Computed values

With EAM (force field), we obtain for CoAl3 (Pm-3m) (-1.2% uniaxial strain along [111]) (remark: without LO-TO splitting) an ω_max(Γ) of 384 1/cm.
Calculations on KNaI2 (R-3m) with GGA-PBEsol (remark: without LO-TO splitting) yield an ω_max(Γ) of 151 1/cm.
Calculations on Sr2ScTaO6 (Amm2) with MACE-MPA-0 (machine-learned potential) yield a formation energy from the elements of -3.30 eV per atom.
With PBE+U, we obtain for Cs2Mn3SnF12 (R-3m) a magnetic moment per atom of 0.28 μB per atom.
Calculations on Pb2SnI6 (P-3m1) with rVV10 (remark: without LO-TO splitting) yield an ω_max(Γ) of 137 1/cm.
With PBE0, we obtain for CuAlCr4S8 (F-43m) (+0.75% biaxial strain in the (001) plane) a magnetic moment per atom of 0.86 μB per atom.
Calculations on MgCd2Se3 (P21) (-1% uniaxial strain along [010]) with r²SCAN yield an atomic volume of 27.9 A^3/atom.
Calculations on LiMgP (P4/nmm) with GGA-PBEsol (remark: doubtful: it includes the strain energy of another functional's geometry) yield a formation energy from the elements of -0.63 eV per atom.